Within PBEsol ΔSCF on r²SCAN geometries, a nearest-neighbor Li_Al–Si_Al pair in wurtzite aluminium nitride (charge -1, atom: Li with 4 N at 2.00 to 2.10 Å, part of the defect) (remark: such values missed their lab check, which had only other elements) is found to have a Li 1s BE shift referenced to the lithium-on-aluminum defect with charge -2 of 0.61 eV. Within PBEsol ΔSCF on r²SCAN geometries, a nearest-neighbor Li_Be–H_i pair in wurtzite beryllia (P6_3mc) (charge 0, atom: Li with 1 H at 1.68 Å, 4 O at 1.73 to 1.87 Å and 3 Be at 2.16 to 2.19 Å, part of the defect) (remark: such values missed their lab check, which had only other elements) is found to have a Li 1s BE shift referenced to the lithium-on-beryllium defect with charge -1 of 1.25 eV. A nearest-neighbor In_Ga–Li_Ga pair in wurtzite gallium(III) nitride (P6_3mc) (charge -2, atom: Li with 4 N at 2.00 to 2.04 Å, part of the defect) was studied in HSE06 ΔSCF on r²SCAN geometries (remark: such values missed their lab check, which had only other elements), where its Li 1s BE shift referenced to the lithium-on-gallium defect with charge -2 equals -0.05 eV. In on Hf's site next to interstitial Li in monoclinic HfO2 (P21/c) (charge 0, atom: Li with 5 O at 1.86 to 2.11 Å, 1 In at 2.36 Å and 1 Hf at 2.62 Å, part of the defect) was studied in HSE06 ΔSCF on r²SCAN geometries (remark: such values missed their lab check, which had only other elements), where its Li 1s BE shift referenced to the lithium-on-hafnium defect with charge -3 equals 0.97 eV. Li on Ga's site next to interstitial Li in β-Ga2O3 (C2/m) (charge -1, on the Ga site with 6 O at 1.94 to 2.08 Å, atom: Li with 4 O at 1.80 to 1.99 Å, 1 Li at 2.16 Å and 1 Ga at 2.33 Å, part of the defect) was studied in PBEsol ΔSCF on r²SCAN geometries (remark: such values missed their lab check, which had only other elements), where its Li 1s BE shift referenced to the lithium-on-gallium defect with charge -2 equals 0.55 eV. B on Ge's site next to interstitial Li in diamond-cubic Ge (Fd-3m) (at the measured lattice, charge 0, atom: Li with 1 B at 2.29 Å and 9 Ge at 2.53 to 2.91 Å, part of the defect) was studied in HSE06 ΔSCF on r²SCAN geometries (remark: such values missed their lab check, which had only other elements; one k-point can split like atoms by about 0.3 eV), where its Li 1s binding energy minus that of interstitial lithium in charge state +1 equals -0.50 eV.